With DFT (r2SCAN), we obtain for Ag2CuRhF6 (space group P21/c) a rhodium electric field gradient (Vzz) of -0.90 ×10²¹ V/m² and an electric field gradient asymmetry η at the rhodium nucleus of 0.49.